First-principles data

trigonal VPbRbCl₆ (space group P312, no. 149); r2SCAN+U+rVV10; site moments (V) 1.76 μB